Y5Sc4In4 [I4/m], (101) surface, 13.2 Å film | r2SCAN+D3(BJ) | calculated VBM–CBM gap 0.0 eV
Au2SeCl2 [P-1, triclinic] | TM | calculated VBM–CBM gap 0.2 eV
Ta2NbW6Al3 [Immm] | PBEsol | calculated VBM–CBM gap 0.0 eV
MgSc5Pt4 [P4/mmm] | HSE12s | calculated VBM–CBM gap 0.0 eV